DFT results

According to PET-MAD-S 1.6+D3(BJ) (machine-learned potential), B3Al5Sb7As (space group R3m) has a lowest optical phonon frequency at Γ (imaginary shown as negative) of 29.55 1/cm.